1. TiO<sub>2</sub> in the rutile structure with W on 1 of the Ti sites and N on 2 of the O sites in 8 formula units, lowest-energy arrangement identified, zero stress, space group Cm (No. 8), axes of the ideal rutile cell with a ≤ b: DFT (PBEsol) (remark: not checked against measurements; the cell is polar, so this may be a frozen ferroelectric's response; undoped rutile TiO2 comes out much too soft; includes local shifts around the defects) P<sub>ionic</sub> from formal oxidation states 21.6 μC/cm²
2. oxygen-deficient Ga-doped rutile TiO<sub>2</sub> (2 Ti-site Ga and 1 O vacancy in 8 f.u.), lowest-energy configuration found, relaxed to zero stress, space group P1, parent rutile axes with a ≤ b: DFT (PBEsol) (remark: not checked against measurements; functionals disagree on whether it's polar; the cell is polar, so this may be a frozen ferroelectric's response; undoped rutile TiO2 comes out much too soft; includes local shifts around the defects) P<sub>ionic</sub> from formal oxidation states 12.9 μC/cm²
3. perovskite cell of 8 SrTiO<sub>3</sub> units with 4 of its strontium atoms replaced by calcium, epitaxial (111) film, in-plane biaxial strain of 0%, single quasirandom supercell with P1 symmetry, a ≤ b ≤ c in pseudocubic notation: r2SCAN+rVV10 (remark: not checked against measurements; the perovskite cell's tilts and polarity may come from its cation order; the cell is polar, so this may be a frozen ferroelectric's response; omits the quantum motion that keeps real SrTiO3 non-polar; includes local shifts around the defects) P<sub>ionic</sub> from formal oxidation states 25.7 μC/cm²
4. perovskite cell of 4 SrTiO<sub>3</sub> units with 1 of its titanium atoms replaced by zirconium, coherently strained (001) film, biaxial ε<sub>∥</sub> = +2%, P1 symmetry, referred to pseudocubic axes with b ≥ a: DFT (LDA) (remark: not checked against measurements; for one orientation of the dopants; the cell is polar, so this may be a frozen ferroelectric's response; omits the quantum motion that keeps real SrTiO3 non-polar; includes local shifts around the defects) P<sub>ionic</sub> from formal oxidation states 22.0 μC/cm²
5. rutile TiO2 with 1 Ca for Ti and 2 Ta for Ti in 16 formula units, lowest arrangement found, stress-free, space group P1, the ideal rutile cell's axes a ≤ b: r2SCAN+rVV10 (remark: not checked against measurements; the rutile cell can't hold a distortion that may lower it; functionals disagree on how polar it is; the cell is polar, so this may be a frozen ferroelectric's response; undoped rutile TiO2 comes out much too soft; includes local shifts around the defects) P<sub>ionic</sub> from formal oxidation states 7.5 μC/cm²
6. SrTiO<sub>3</sub> perovskite, (001) film, -2% epitaxial strain, I4cm structure, pseudocubic cell with a ≤ b: r2SCAN+rVV10 (remark: not checked against measurements; the cell is polar, so this may be a frozen ferroelectric's response; omits the quantum motion that keeps real SrTiO3 non-polar) P<sub>ionic</sub> from formal oxidation states 15.7 μC/cm²
7. Sr<sub>3</sub>Ti<sub>2</sub>O<sub>7</sub>:Hf (Ruddlesden-Popper structure, 2 Hf in place of Ti per 2 f.u.), lowest arrangement found, stress-free, space group Cc, the ideal Ruddlesden-Popper cell's axes a ≤ b: r2SCAN+rVV10 (remark: not checked against measurements; the cell is polar, so this may be a frozen ferroelectric's response; includes local shifts around the defects) P<sub>ionic</sub> from formal oxidation states 5.8 μC/cm²
8. rutile TiO<sub>2</sub> supercell (8 formula units) containing 2 interstitial H plus 2 La substituting for Ti, lowest-energy configuration found, relaxed to zero stress, space group P1, parent rutile axes with a ≤ b: DFT (PBEsol) (remark: not checked against measurements; the rutile cell is probably only metastable; the rutile cell is partly reconstructed; functionals disagree on whether it's polar; the cell is polar, so this may be a frozen ferroelectric's response; undoped rutile TiO2 comes out much too soft; includes local shifts around the defects) P<sub>ionic</sub> from formal oxidation states 11.3 μC/cm²
9. TiO<sub>2</sub> in the rutile structure with Al on 1 of the Ti sites and F on 1 of the O sites in 8 formula units, most stable configuration found, (110)-oriented film coherently strained on RuO<sub>2</sub>, Cm symmetry, ideal rutile axes with a ≤ b: DFT (PBEsol) (remark: not checked against measurements; the cell is polar, so this may be a frozen ferroelectric's response; undoped rutile TiO2 comes out much too soft; includes local shifts around the defects) P<sub>ionic</sub> from formal oxidation states 27.2 μC/cm²
10. TiO<sub>2</sub> in the rutile structure with Nd on 1 of the Ti sites and F on 1 of the O sites in 8 formula units, lowest-energy configuration found, relaxed to zero stress, space group P1, parent rutile axes with a ≤ b: r2SCAN+rVV10 (remark: not checked against measurements; the rutile cell is partly reconstructed; the cell is polar, so this may be a frozen ferroelectric's response; undoped rutile TiO2 comes out much too soft; includes local shifts around the defects) P<sub>ionic</sub> from formal oxidation states 5.9 μC/cm²
11. anatase TiO2 with 1 Gd for Ti and 1 F for O in 8 formula units, lowest arrangement found, stress-free, space group Cm, the ideal anatase cell's axes a ≤ b: r2SCAN+rVV10 (remark: not checked against measurements; the cell is polar, so this may be a frozen ferroelectric's response; includes local shifts around the defects) P<sub>ionic</sub> from formal oxidation states 5.6 μC/cm²
12. anatase TiO<sub>2</sub>:Mg (1 Mg replacing Ti, 1 O vacancy, 8-formula-unit cell), most stable configuration found, fully relaxed cell, Cm symmetry, parent anatase axes a ≤ b: DFT (PBEsol) (remark: not checked against measurements; the anatase cell is probably only metastable; an anion lies between two sites, so this means little; the cell is polar, so this may be a frozen ferroelectric's response; includes local shifts around the defects) P<sub>ionic</sub> from formal oxidation states 8.0 μC/cm²
13. perovskite SrTiO3 with 2 Y for Sr and 1 Sr vacancy in 8 formula units, lowest arrangement found, stress-free, space group Pmm2, pseudocubic axes a ≤ b ≤ c: DFT (PBEsol) (remark: not checked against measurements; the cell is polar, so this may be a frozen ferroelectric's response; omits the quantum motion that keeps real SrTiO3 non-polar; includes local shifts around the defects) P<sub>ionic</sub> from formal oxidation states 42.7 μC/cm²
14. anatase-phase TiO<sub>2</sub> in which hafnium replaces 1 of the titanium atoms in 8 formula units, (101) film at +2% biaxial strain, space group P1, the ideal anatase cell's axes: DFT (PBEsol) (remark: not checked against measurements; the cell is polar, so this may be a frozen ferroelectric's response; includes local shifts around the defects) P<sub>ionic</sub> from formal oxidation states 2.2 μC/cm²
15. perovskite PbTiO3, (001) film at +3% biaxial strain, space group Amm2, pseudocubic axes a ≤ b: DFT (LDA) (remark: not checked against measurements; functionals give different space groups; the cell is polar, so this may be a frozen ferroelectric's response) P<sub>ionic</sub> from formal oxidation states 54.3 μC/cm²
16. (100)-oriented TiO<sub>2</sub>/SnO<sub>2</sub> superlattice in the rutile structure, layers alternately 2 and 2 cation planes thick, stress-free, space group Pc, axes in the ideal rutile setting: DFT (LDA) (remark: not checked against measurements; the cell is polar, so this may be a frozen ferroelectric's response; undoped rutile TiO2 comes out much too soft) P<sub>ionic</sub> from formal oxidation states 12.8 μC/cm²
17. (100)-oriented TiO<sub>2</sub>/HfO<sub>2</sub> superlattice in the rutile structure, P2 structure, 3/1 cation layers per period, no external stress, axes as in undistorted rutile: DFT (LDA) (remark: not checked against measurements; the cell is polar, so this may be a frozen ferroelectric's response; undoped rutile TiO2 comes out much too soft) P<sub>ionic</sub> from formal oxidation states 13.2 μC/cm²
18. perovskite SrTiO3 with 1 Ba for Sr in 4 formula units, (001) film clamped to the lattice of SrRuO3, space group Pm, pseudocubic axes a ≤ b: r2SCAN+rVV10 (remark: not checked against measurements; for one orientation of the dopants; the cell is polar, so this may be a frozen ferroelectric's response; omits the quantum motion that keeps real SrTiO3 non-polar; includes local shifts around the defects) P<sub>ionic</sub> from formal oxidation states 13.4 μC/cm²
19. a (110) superlattice of rutile TiO2 and ZrO2, 1 and 3 cation planes in turn, stress-free, space group Pm, the ideal rutile cell's axes a ≤ b: DFT (LDA) (remark: not checked against measurements; the cell is polar, so this may be a frozen ferroelectric's response; undoped rutile TiO2 comes out much too soft) P<sub>ionic</sub> from formal oxidation states 9.0 μC/cm²
20. Hf-doped rutile TiO<sub>2</sub> (1 Hf replacing Ti in 8 formula units), film of Cm symmetry, (110) orientation, epitaxially clamped to RuO<sub>2</sub>, axes of the rutile aristotype, a ≤ b convention: r2SCAN+rVV10 (remark: not checked against measurements; functionals disagree on how polar it is; for one orientation of the dopants; the cell is polar, so this may be a frozen ferroelectric's response; its symmetry isn't settled; undoped rutile TiO2 comes out much too soft; includes local shifts around the defects) P<sub>ionic</sub> from formal oxidation states 7.1 μC/cm²
21. Ge-doped rutile TiO<sub>2</sub> (1 Ge replacing Ti in 8 formula units), film orientation (110), coherent with SnO<sub>2</sub> substrate, space group P1, ideal rutile basis with a ≤ b: r2SCAN+rVV10 (remark: not checked against measurements; for one orientation of the dopants; the cell is polar, so this may be a frozen ferroelectric's response; undoped rutile TiO2 comes out much too soft; includes local shifts around the defects) P<sub>ionic</sub> from formal oxidation states 20.7 μC/cm²
22. anatase cell of 8 TiO<sub>2</sub> units with 1 Be and 2 Ta occupying Ti positions, most stable arrangement identified, P1 cell fully relaxed at 0 GPa, ideal anatase axis convention with a ≤ b: r2SCAN+rVV10 (remark: not checked against measurements; the cell is polar, so this may be a frozen ferroelectric's response; includes local shifts around the defects) P<sub>ionic</sub> from formal oxidation states 10.2 μC/cm²
23. rutile TiO2 with 2 Al for Ti and 1 O vacancy in 16 formula units, lowest arrangement found, (101) film at +2% biaxial strain, space group P1, the ideal rutile cell's axes: r2SCAN+rVV10 (remark: not checked against measurements; the rutile cell can't hold a distortion that may lower it; for one orientation of the dopants; the cell is polar, so this may be a frozen ferroelectric's response; undoped rutile TiO2 comes out much too soft; includes local shifts around the defects) P<sub>ionic</sub> from formal oxidation states 8.2 μC/cm²
24. perovskite-phase SrTiO<sub>3</sub> with 1 strontium substituted for titanium and 1 oxygen vacancy for every 8 formula units, lowest-energy config. found, stress = 0, SG P1, pseudocubic a ≤ b ≤ c: DFT (PBEsol) (remark: not checked against measurements; the cell is polar, so this may be a frozen ferroelectric's response; omits the quantum motion that keeps real SrTiO3 non-polar; includes local shifts around the defects) P<sub>ionic</sub> from formal oxidation states 30.4 μC/cm²